Formula & Symmetry & System & Method & Remark & Result \\
\hline
PbBr2 & Cmce & (001) biaxial strain, ε = +1% & r2SCAN+rVV10 & - & energy difference ΔE with respect to the unstrained lattice 0.593 meV atom⁻¹; average of the two in-plane principal stresses (tension taken as positive) 0.283 GPa \\
CdGeS2 & I4/mcm & +2.25% uniaxial strain along [001] & SCAN & doubtful: it includes the strain energy of another functional's geometry & energy difference ΔE with respect to the unstrained lattice 5.616 meV atom⁻¹ \\
InGaTe2 & I222 & -1% uniaxial strain along [100] & DFT (PBE) & - & energy difference ΔE with respect to the unstrained lattice 0.545 meV atom⁻¹; σ_uniaxial (tensile > 0) -0.496 GPa \\
Ga3AlSbPAs2 & Pm & under biaxial strain of +1.5% in the (001) plane, other dimensions fixed & DFT (PBEsol) & - & energy difference ΔE with respect to the unstrained lattice 5.022 meV atom⁻¹; average of the two in-plane principal stresses (tension taken as positive) 2.343 GPa \\